DFT results

compound; symmetry; case; method; result; measured
Ir3P2Sc3Sn; P-6m2, No. 187; -; r2SCAN; volume 16.6 Å3/atom; -
BrClZr; P-3m1, No. 164; temperature: 300; r2SCAN+rVV10; "largest principal value of the lattice thermal conductivity tensor at 300 K from r²SCAN with van der Waals interactions 25.6 W/m·K; smallest eigenvalue of the κL tensor at 300 K (r2SCAN-BTE) 1.21 W/m·K; maximum-to-minimum directional phonon thermal conductivity ratio at 300 K from vdW-corrected r²SCAN 21.3; average LTC at 300 K excluding isotope scattering, from r2SCAN Boltzmann transport calculations 18.25 W/m·K; mean phonon Γ/ω (r2SCAN+vdW, 300 K) 0.4 %; wave-like tunneling fraction of the lattice thermal conductivity at 300 K from the Boltzmann transport equation with r2SCAN 0.0 %"; -
LiNSr; P42/mmc, No. 131; -; r2SCAN+rVV10; volume 17.9 Å3/atom; -
AlCl4Li; Pc, No. 7; -; r2SCAN+rVV10; signed distance to the hull of all other phases (positive above) -6 meV atom⁻¹; -
ordered Hf0.5Ti0.5O2; P2/c, No. 13; -; r2SCAN; εs 37.4; Hf0.5Ti0.5O2 (Pbcn): static permittivity 33.3 (ceramic, quenched (high) form)
Cs2O9Te4; R3m, No. 160; -; r2SCAN; net magnetic moment μ 0.00 Bohr magnetons per atom; -
KPd2Si2; I4/mmm, No. 139; wavelength: 633, thickness: 10; PBE; "lowest of the three principal plasma energies 5.15 eV; reflectance (633 nm) 49 %; plasmonic figure of merit −ε′/ε″ at 633 nm 0.41; color coordinate L* 76; a* (redness/greenness) -3; CIELAB b* 13"; -
BaCuInSe3; Cmcm, No. 63; -; r2SCAN; "mass density 6.10 g/cm^3; signed distance to the hull of all other phases (positive above) 65 meV atom⁻¹; cohesive energy per atom 3.77 eV/atom"; -